Formula & Symmetry & System & Functional & 50% thermal conductivity accumulation frequency [cm⁻¹] & 90% thermal conductivity accumulation frequency [cm⁻¹] \\
\hline
monazite-type LaO$_4$V & - & at 300 kelvin & DFT-r2SCAN & 55 & 315 \\
NaO$_6$RuSr$_3$ & R-3c, rhombohedral & at 600 kelvin & DFT-r2SCAN & 64 & 173 \\